Simulation summary

DFT-r2SCAN run on a-InZnO (In:Zn = 1:1), O atom (bonded to 3 In at 2.08 to 2.16 Å), defect-free quenched configuration #7 (remark: such values missed their lab check; a learned potential made the glass) finished: quadrupole coupling C_Q of ¹⁷O = 4.26 MHz, field-gradient asymmetry η = 0.67
HSE06 on r2SCAN geometries run on a-InZnO (In:Zn = 1:2), O atom (neighbours Zn at 1.86 Å (which has 4 O), In at 2.04 Å (6 O), In at 2.17 Å (5 O); 2.55 Å from the defect) at interstitial H (charge -1; as H on metal; nearest metals In at 1.9 Å, In at 2.0 Å, Zn at 2.8 Å, In at 2.9 Å and Zn at 3.1 Å) (remark: such values missed their lab check; a learned potential made the glass; usually not the lowest form at this charge) finished: quadrupole coupling C_Q of ¹⁷O = 4.55 MHz, field-gradient asymmetry η = 0.57
HSE06 on r2SCAN geometries run on amorphous In-Ga-Zn oxide (In:Ga:Zn = 1:2:1), O atom (bonded to 1 In, 2 Ga and 1 Zn at 1.89 to 2.35 Å), defect-free, quenched sample 8 (remark: such values missed their lab check; a learned potential made the glass) finished: quadrupole coupling C_Q of ¹⁷O = 3.50 MHz
HSE06 on r2SCAN geometries run on amorphous In-Ga-Zn oxide (In:Ga:Zn = 1:4:1), O atom (bonded to 1 In and 2 Ga at 1.83 to 2.29 Å), defect-free, quenched sample 4 (remark: such values missed their lab check; a learned potential made the glass; the sign means little, as η is near 1) finished: quadrupole coupling C_Q of ¹⁷O = 5.68 MHz
HSE06 on r2SCAN geometries run on amorphous multicomponent oxide with In, Ga and Zn cations in a mole ratio of 2:1:2, O atom (bonded to 2 Ga and 1 Zn; 3.01 Å from the defect) at interstitial H (charge -1; as H on metal; nearest metals Zn at 1.6 Å, In at 1.9 Å, Ga at 3.4 Å, Zn at 3.5 Å and Zn at 3.5 Å) (remark: such values missed their lab check; a learned potential made the glass; usually not the lowest form at this charge) finished: quadrupole coupling C_Q of ¹⁷O = 5.02 MHz
LAK on r2SCAN geometries run on a-GaZnO (Ga:Zn = 5:1), O atom (bonded to 2 Ga and 1 Zn; 2.79 Å from the defect) at interstitial H (charge -1; as H on metal; nearest metals Ga at 1.6 Å, Ga at 2.7 Å, Ga at 3.2 Å, Ga at 3.2 Å and Zn at 3.4 Å) (remark: such values missed their lab check; a learned potential made the glass; usually not the lowest form at this charge; includes a lasting rearrangement of the glass) finished: quadrupole coupling C_Q of ¹⁷O = 4.02 MHz
LAK on r2SCAN geometries run on a-GaZnO (Ga:Zn = 1:1), O atom (bonded to 2 Ga and 1 Zn; 2.84 Å from the defect) at an O vacancy with one H 2.2 Å away (charge -1; as H on metal; the missing O was bonded to 2 Ga and 2 Zn; the metals nearest to the vacant site are Ga at 1.4 Å, Ga at 1.6 Å, Zn at 2.1 Å, Zn at 2.6 Å and Zn at 2.7 Å) (remark: such values missed their lab check; a learned potential made the glass; metals trap two of the electrons) finished: quadrupole coupling C_Q of ¹⁷O = 4.77 MHz
DFT-r2SCAN run on amorphous In-Ga oxide (In:Ga = 2:1), O atom (bonded to 4 In; 2.22 Å from the defect) at an O vacancy (charge +2; the missing O was bonded to 2 In and 1 Ga; nearest metals Ga at 2.6 Å, In at 2.6 Å, In at 2.8 Å, In at 3.2 Å and In at 3.4 Å) (remark: such values missed their lab check; a learned potential made the glass; includes a lasting rearrangement of the glass) finished: quadrupole coupling C_Q of ¹⁷O = 2.76 MHz, field-gradient asymmetry η = 0.71